Computed values

## RaHAt (P4/nmm)
HSE results
theoretical band gap: 3.66 eV

## AuPt₅ (P4/mmm)
r²SCAN results
interband ε2 (3 eV): 11
interband ε2 (5 eV): 4.5

## rock-salt cadmium monosulfide
GW (G₀W₀@r2SCAN) results
theoretical band gap: 1.37 eV
measured: CdS (hexagonal (greenockite)): band gap = 2.42 eV (direct)

## α-Al2S3 (P61)
r²SCAN results
distance to the next valence band: 0.06 eV